(2×1) Si(100) with Br on every dimer atom, one each, etch step (*Si)2(*SiBr)SiBr + HBr(g) → (*Si)(*SiBr)SiBr2 + *SiH (HBr breaking the Si-Si back bond), in-plane supercell area: 1.18 nm2 / r2SCAN+rVV10 (remark: other bonds change too; the product probably lies well above its usual form) / zero-point correction to the reaction energy (from the separated reactants to the product) 0.08 eV
tetragonal niobium phosphide (I4_1md, tetragonal), isolated [110] wire in vacuum, 0.93 nm in diameter,, periodic Nb10P10 cell of 20 atoms, current parallel to the wire, at 300 K / PBEsol + non-self-consistent spin-orbit coupling on rescaled r2SCAN geometries (remark: not checked against measurements; partly reconstructed from the ideal cut; functionals differ widely on its moments; the k-mesh may miscount a channel) / ballistic conductance (Fermi level shifted by -0.2 eV) 3.77 G₀ / ballistic conductance (Fermi level shifted by -0.1 eV) 3.47 G₀ / ballistic conductance (Fermi level shifted by +0.1 eV) 4.32 G₀ / ballistic conductance (Fermi level shifted by +0.2 eV) 3.21 G₀
silicon-rich hydrogenated amorphous silicon nitride (SiN:H) with 13% H (modelled as Si52N56H16), reaction Si-N + H2 → Si-H + H-N of one molecule with one Si-N bond, at one 1.79 Å bond picked as typical, with the attacked Si bonded to 1 H, 2 N and 1 Si, and the leaving N to 3 Si at angles of 108° and 115° to the bond / transition-state theory on r2SCAN+rVV10 (remark: not checked against measurements; the glass is a bond-switching model; other bonds change too; may be several orders of magnitude too high; no tunnelling or back reaction) / log10 of the rate constant in s⁻¹ (once the molecule is beside the bond, 25 °C) -20.1 / log10 of the rate per bond in s⁻¹ (in equilibrium with the gas at 1 bar, 25 °C) -37.2
SiH3Cl adsorbed on Si-terminated tetragonal MoSi2(112) / detailed balance with unit sticking on r2SCAN+rVV10//rev-vdW-DF2 (remark: the same calculation in rev-vdW-DF2 missed its lab check on binding energies) / log10 of the desorption rate constant in s⁻¹ (200 °C) 11.8 / log10 of the desorption rate constant in s⁻¹ (300 °C) 12.2 / log10 of the desorption rate constant in s⁻¹ (400 °C) 12.5
a-TiO2 (4.1 OH/nm²), reaction BuSH → SBu* + H* (by S-H scission; BuSH = butanethiol), 1.46 nm² periodic slab model / rev-vdW-DF2//r2SCAN+rVV10 (remark: not checked against measurements; one patch of a glass that a learned potential made; the product is barely a minimum) / reaction energy (from the separated reactants to the adsorbed products) -0.65 eV
alpha-quartz SiO2 (P3221), N on O's site next to interstitial Cu, charge +2, spin 1, about C1 symmetry, nucleus: O with 2 Si at 1.64 to 1.66 Å, 2.52 Å from the atom with the most spin / HSE06 / net p spin on the atom (in its PAW sphere) 0.045 electrons
amorphous Si3N4 film surface with NH2 and NH site densities of 4.3 and 4.3 nm⁻², respectively, reaction N-H* + HfCp(OMe)3 → N-Hf(C5H5)(OMe)2* + MeOH (HfCp(OMe)3 = (cyclopentadienyl)trimethoxohafnium) at a full inhibitor layer of acetylacetone (enol) (bound by Hacac + NH2* → C5H7O2* + NH3; 3.4 per nm²), less one molecule per cell,, 1.16 nm² periodic slab model / r2SCAN+rVV10 (remark: not checked against measurements; its edge-sharing tetrahedra may be unusually reactive; one patch of a glass that a learned potential made; the slab has a lower form) / transition-state energy (relative to the separated reactants) 0.92 eV / activation barrier (from the adsorbed state) 1.78 eV / shift of the transition-state energy by the inhibitor (inhibited less uninhibited surface, each at its best site) 1.54 eV / reaction energy (from the separated reactants to the adsorbed products) 0.48 eV / reaction energy (from the separated reactants to the separated products) 0.80 eV
H_O (one H on an O site) in amorphous InGaZnO4, site-averaged value / HSE06 (relaxed in HSE06) + transition-state theory with r2SCAN prefactors (remark: a learned potential made the glass; not checked against measurements; in r2SCAN it would probably ionise first at some sites) / log10 of the lowest-barrier hop's rate per second (charge +1, H moves among the metals, at 100 °C) -12.0 / log10 of the lowest-barrier hop's rate per second (charge +1, H moves among the metals, at 250 °C) -4.8 / log10 of the lowest-barrier hop's rate per second (charge +1, H moves among the metals, at 400 °C) -0.7
reaction Ti(CH3)2Cp2* → Ti(CH2)(CH3)Cp2* + H* on Si-terminated C54-TiSi2(111) / RPBE//rev-vdW-DF2 (remark: this method puts whole depositions too far uphill) / reaction energy (each species adsorbed separately) -0.15 eV
gaseous AlH3(PH3), name: trihydrido(phosphine)aluminium / binary-encounter-Bethe (BEB) theory on Hartree-Fock orbitals with an ωB97M-V threshold (remark: not checked against measurements) / total electron-impact ionization cross section at 12 eV 0.710 Å² / total electron-impact ionization cross section at 15 eV 2.18 Å² / total electron-impact ionization cross section at 20 eV 4.69 Å² / total electron-impact ionization cross section at 30 eV 7.69 Å² / total electron-impact ionization cross section at 50 eV 9.38 Å² / total electron-impact ionization cross section at 70 eV 9.30 Å²
a-InGaZnO (In:Ga:Zn = 2:1:1), O atom (neighbours Ga at 1.84 Å (which has 4 O), Zn at 2.19 Å (4 O), In at 2.26 Å (5 O), In at 2.35 Å (5 O); 2.91 Å from the defect) at an O vacancy (charge 0; the missing O was bonded to 2 In, 1 Ga and 1 Zn; nearest metals Ga at 1.7 Å, In at 2.0 Å, In at 2.2 Å, Zn at 2.2 Å and Zn at 3.1 Å), 1 eV broadening applied, energy calibrant: measured ZnO peak / r2SCAN with a full core hole (remark: not checked against measurements; a learned potential made the glass; it may ionize in a larger cell) / peak cross-section of the O K-edge absorption (1st of 2 peaks) 1.13 Mb / peak cross-section of the O K-edge absorption (2nd of 2 peaks) 0.71 Mb
C2H6/Mo(321) / detailed balance with unit sticking on optB88-vdW//rev-vdW-DF2 (remark: the same calculation in rev-vdW-DF2 missed its lab check on binding energies) / log10 of the desorption rate constant in s⁻¹ (200 °C) 10.8 / log10 of the desorption rate constant in s⁻¹ (300 °C) 11.4 / log10 of the desorption rate constant in s⁻¹ (400 °C) 11.8
Ce-doped monoclinic Hf0.5Zr0.5O2 (P21/c) with 6.25% of cation sites substituted, film constrained in plane to the (001) net of the polar phase, biaxially strained by +1%, own lowest-energy orientation, alloy modeled by one Hf15Zr15Ce2O64 SQS / HSE06 on r2SCAN+rVV10 geometries (remark: not checked against measurements) / energy relative to the polar Pca21 film -45.7 meV per formula unit
a-Al2O3 (7.2 OH/nm²), reaction OH* + BuPO3H2 → O2P(OH)Bu* + H2O (BuPO3H2 = butylphosphonic acid), 1.11 nm² periodic slab model / optB88-vdW//r2SCAN+rVV10 (remark: not checked against measurements; one patch of a glass that a learned potential made; the path is probably at a poor site; the slab has a lower form) / reaction energy (from the separated reactants to the separated products, with the surface annealed) -1.15 eV
In-Zn-O in the amorphous phase (In:Zn at. ratio 1:5), O atom (of a hydroxyl; neighbours Zn at 1.99 Å (which has 4 O), Zn at 2.00 Å (4 O), Zn at 2.08 Å (4 O); H at 0.977 Å; 0.98 Å from the defect) at interstitial H (charge +1; as a hydroxyl; nearest metals Zn at 2.5 Å, Zn at 2.5 Å, Zn at 2.5 Å, Zn at 2.6 Å and Zn at 2.7 Å) / HSE06 ΔSCF on r2SCAN geometries (remark: a learned potential made the glass; without the cell's charged background, about 0.2 eV higher per unit of positive charge) / core-level O 1s binding-energy shift (relative to its element's mean in the defect-free film) 2.00 eV
H2O + Si2H6 → SiH3(OH) + SiH4 (in water), 1 M in pure H2O, no dissociation, no explicit solvent waters / ωB97M-V/C-PCM//B3LYP-D4 (remark: checked against only a few measurements) / Gibbs energy of reaction at 25 °C -87.9 kJ/mol
antipolar orthorhombic (Pbca) HfO2 with Al on 6.25% of the cation sites and compensating vacancies on 1.56% of the O sites, clamped to the polar phase's (001) plane at +1% biaxial strain, in its own lowest orientation, one quasi-random Hf30Al2O63 cell / GGA-PBEsol (remark: not checked against measurements) / energy relative to the polar Pca21 film 1.1 meV per formula unit
gas-phase reaction AlH2(MeCp) → AlH + MeCpH, MeCpH: 1-methylcyclopentadiene / transition-state theory on ωB97M-V//PBE0-D3(BJ) with Lindemann falloff (remark: this method missed its lab check on main-group rates; a bond opens before this saddle, over an unknown barrier) / log10 of an upper bound on the rate constant in s⁻¹ (300 °C, in 100 Pa of N2) -7.3
gaseous Al(iPr-guan)2Cl, from the crystal with space group P21/c, 4 formula units per primitive cell / rev-vdW-DF2 / dipole moment 5.18 D / mean Al-Cl bond length 2.195 Å / mean Al-N bond length 1.980 Å
m-ZrO2 (-111) slab in vacuum (P21/c, 6 cation layers), bare, doped with 1 Ti for Zr per 44 Å² cell, dopants in the outermost cation layer / PBEsol on r2SCAN+rVV10 geometries (remark: the same calculation in r2SCAN+rVV10 missed its lab check) / segregation energy from the film's middle (negative if favorable) -0.180 eV per Ti
MoBr(a) → Mo(a) + Br(a) dissociation step on the Si-terminated Mo3Si(110) facet / harmonic transition-state theory on r2SCAN+rVV10//rev-vdW-DF2 (remark: the same calculation in rev-vdW-DF2 missed its lab check on barriers) / log10 of the forward rate constant in s⁻¹ (200 °C) 2.2 / log10 of the forward rate constant in s⁻¹ (300 °C) 4.0 / log10 of the forward rate constant in s⁻¹ (400 °C) 5.3 / log10 of the backward rate constant in s⁻¹ (300 °C, per site at unit coverages) 12.2
Si0.5Ge0.5(100)-(2×1) with one Cl per dimer atom, etch step Cl2(g) → Cl (held as an anion, near the surface but with no covalent bond to it) + Cl (on the site's own Ge and its neighbour Si), with the surface's Ge-Si (the named bond) parted (the first reaction of Cl2 near the Ge-Si dimer bond of (*Si)2(*SiCl)GeCl), 1.22 nm² cell, Si site starting with one 2.04 Å bond to Cl and 2.38, 2.39 and 2.46 Å bonds to Ge / RPBE//r2SCAN+rVV10 (remark: r2SCAN+rVV10 missed its lab check on barriers; another bond may react more easily; one random arrangement of the alloy) / activation barrier (from the adsorbed state) 1.01 eV / transition-state energy (relative to the separated reactants) 1.13 eV / reverse barrier 0.40 eV / overall barrier (largest rise from any state to a later one) 1.13 eV
Langmuir–Hinshelwood step cyclo[C(CC)CCHCHCHCH](a) + O(a) → cyclo[C(CC)CCCHCHCH](a) + OH(a) over Ru(10-15) / harmonic transition-state theory on rev-vdW-DF2 (remark: this method missed its lab check on barriers) / log10 of the forward rate constant in s⁻¹ (200 °C, per site at unit coverages) -4.2 / log10 of the forward rate constant in s⁻¹ (300 °C, per site at unit coverages) -1.1 / log10 of the forward rate constant in s⁻¹ (400 °C, per site at unit coverages) 1.0 / log10 of the backward rate constant in s⁻¹ (300 °C, per site at unit coverages) 1.8
SrTiO3 perovskite with 2 Ta on Ti sites and 1 strontium vacancy per 4 f.u., lowest-energy config. found, stress = 0, SG C2, pseudocubic a ≤ b ≤ c / r2SCAN+rVV10 (remark: this method missed its lab check; the cell is polar, so this may be a frozen ferroelectric's response; its symmetry isn't settled; omits the quantum motion that keeps real SrTiO3 non-polar) / soft-mode frequency along a 26 cm-1 / soft-mode frequency along b 107 cm-1 / soft-mode frequency along c 48 cm-1 / soft-mode share of the ionic permittivity along a 0.48 / soft-mode share of the ionic permittivity along b 0.68 / soft-mode share of the ionic permittivity along c 0.13